crystal, symmetry, theory, onset of direct absorption at 1 per μm [eV], calculated onset above band gap [eV], onset of direct absorption at 10 per μm [eV], direct absorption at 589 nm [per μm], efficiency of an ideal solar cell 0.5 μm thick by direct absorption [%]
C8H8ClN3O5Ru, P-1, r²SCAN+rVV10 shifted to the HSE06 gap, 3.66, 0.30, 3.70, 0.00, 0.8
CsLaTiO4, P21/m, r²SCAN shifted to the HSE06 gap, 5.86, 0.08, 6.11, 0.00, 0.0
RbSrPS4, P21/m, r²SCAN+rVV10 shifted to the HSE06 gap, 4.15, 0.47, 4.70, 0.00, 0.0
CaCN2, R-3m, r²SCAN shifted to the HSE06 gap, 5.64, 0.83, 5.85, 0.00, 0.0
ordered Ba0.5Ca0.5HgF4, I-4m2, r²SCAN shifted to the HSE06 gap, 5.19, 0.84, 5.62, 0.00, 0.0
SrB2Se6, Cmc21, r²SCAN+rVV10 shifted to the HSE06 gap, 3.05, 0.36, 3.32, 0.00, 4.1
KBi3O4Cl2, Amm2, r²SCAN shifted to the HSE06 gap+SOC, 3.42, 0.27, 4.15, 0.00, 1.4
C3H7NO, P-1, r²SCAN+rVV10 shifted to the HSE06 gap, 5.85, 0.14, 6.14, 0.00, 0.0
Fr3(B12H12)I, R-3m, r²SCAN shifted to the HSE06 gap, 5.35, 0.07, 6.31, 0.00, 0.0
Sr2GaTaO6, C2/m, r²SCAN shifted to the HSE06 gap, 5.89, 0.20, 6.26, 0.00, 0.0
K3H2At3, P-1, r²SCAN shifted to the HSE06 gap+SOC, 3.49, 0.02, 4.45, 0.00, 1.3
C16H11Cl2NOS, P-1, r²SCAN+rVV10 shifted to the HSE06 gap, 3.72, 0.04, 4.36, 0.00, 0.4
LiHg2Br5, P1, r²SCAN+rVV10 shifted to the HSE06 gap, 3.15, 0.08, 3.68, 0.00, 3.0
NaYZn(SO4)3, R3c, r²SCAN shifted to the HSE06 gap, 7.13, 0.50, 7.96, 0.00, 0.0
Ag2Pd(SO4)2, P-1, r²SCAN shifted to the HSE06 gap, 3.34, 0.12, 3.45, 0.00, 2.0
CsAc(SeO4)2, P-3, r²SCAN shifted to the HSE06 gap, 6.75, 0.77, 7.15, 0.00, 0.0
TlMgUCl6, P-31c, r²SCAN+U shifted to the HSE06 gap, 3.10, 0.01, 3.42, 0.00, 3.3
(NH4)2S2O5, Pnma, r²SCAN+rVV10 shifted to the HSE06 gap, 5.00, 0.01, 5.11, 0.00, 0.0
C10H13NO3, P-1, r²SCAN+rVV10 shifted to the HSE06 gap, 3.43, 0.03, 3.51, 0.00, 1.6
BiScCr2O6, R3, r²SCAN+U shifted to the HSE06 gap, 3.76, 0.06, 4.21, 0.00, 0.4
K2PO4, P2_1/c, r²SCAN shifted to the HSE06 gap, 6.00, 0.14, 6.83, 0.00, 0.0
TlMnSnCl5, C2/c, r²SCAN+U+rVV10 shifted to the HSE06 gap, 3.97, 0.20, 4.06, 0.00, 0.0
KNaTeBr6, P312, r²SCAN+rVV10 shifted to the HSE06 gap, 3.23, 0.04, 3.29, 0.00, 2.6
YI3, R-3, r²SCAN shifted to the HSE06 gap+SOC, 3.73, 0.38, 3.87, 0.00, 0.4
GaPO4, R-3, r²SCAN shifted to the HSE06 gap, 7.49, 0.72, 8.38, 0.00, 0.0
LiMg2AtO6, R3, r²SCAN shifted to the HSE06 gap, 3.12, 0.18, 3.46, 0.00, 3.2
LiTlPuCl5, C2/c, r²SCAN+rVV10 shifted to the HSE06 gap, 3.83, 0.31, 6.20, 0.00, 0.5
Na2AcNpCl8, P2/m, r²SCAN+rVV10 shifted to the HSE06 gap, 4.69, 1.00, 5.29, 0.00, 0.0
SrLaO2At, P2_1/m, r²SCAN shifted to the HSE06 gap+SOC, 3.51, 0.08, 4.70, 0.00, 1.2
CsNa2TiCl6, P1, r²SCAN+U+rVV10 shifted to the HSE06 gap, 2.96, 0.19, 5.01, 0.00, 1.5
ZnNiHfO4, Imma, r²SCAN+U shifted to the HSE06 gap, 4.98, 0.82, 5.30, 0.00, 0.0
Gd2W4O15, P2_1/c, r²SCAN shifted to the HSE06 gap, 5.54, 0.07, 5.68, 0.00, 0.0